Simulation summary

LaMn3Si2 (P6/mmm), AFM, alternating (0001) planes by PBEsol -> net moment 0.00 μB per atom